Computed values

1. Cu1 Mo1 Ti1 (space group P4/nmm): HSE12 density of states within about 0.4 eV of the Fermi level 0.357 states/eV per atom
2. Ti2InN (space group P63/mmc), Mg substituting for Ti, 1 in 16: r²SCAN+rVV10 density of states within about 0.4 eV of the Fermi level 0.475 states/eV per atom
3. Co3 Ni8 (space group C2/m), Zn_{Co} center (next to 4 Co and 8 Ni), 11.1% Zn doping: r²SCAN density of states within about 0.4 eV of the Fermi level 0.973 states/eV per atom, spin polarisation near the Fermi level -71.32 %, net spin moment of the cell 31.7 μB, largest spin moment on one atom 1.988 μB
4. Mo1 Rh2 Ti3 (space group P-3m1): HSE06 density of states within about 0.4 eV of the Fermi level 0.303 states/eV per atom
5. Ga2 N1 Ti6 (space group P4/mmm), neutral Ga_{Ti} center (14-fold site), 36 atoms/cell: GGA-PBEsol density of states within about 0.4 eV of the Fermi level 1.022 states/eV per atom
6. Al3BN2P2 (space group P3m1), neutral N vacancy (next to 1 B), 32-atom cell: r²SCAN-L density of states within about 0.4 eV of the Fermi level 0.135 states/eV per atom
7. Mg6PtIn2 (space group P31m), Cd substituting for In, 1 in 12: GGA-PBEsol density of states within about 0.4 eV of the Fermi level 0.357 states/eV per atom
8. Al7 Cu4 Ni1 O16 (space group Cmm2), small pair separation: r²SCAN+rVV10 (remark: doubtful) density of states within about 0.4 eV of the Fermi level 0.270 states/eV per atom, spin polarisation near the Fermi level -97.53 %, net spin moment of the cell 6 μB, largest spin moment on one atom 0.670 μB
9. Mo3 Nb1 S4 Se4 (space group P-6m2): optB88-vdW density of states within about 0.4 eV of the Fermi level 0.231 states/eV per atom
10. Ni1 Ti2 (space group I4/mcm), neutral V_{Ni} center, 24 atoms/cell: GGA-PBEsol density of states within about 0.4 eV of the Fermi level 1.531 states/eV per atom
11. Hf11 O3 W1 (space group P-1), pair in the middle configuration: r²SCAN density of states within about 0.4 eV of the Fermi level 0.571 states/eV per atom
12. Zr2Co2Au (space group P4/mbm): r²SCAN density of states within about 0.4 eV of the Fermi level 0.867 states/eV per atom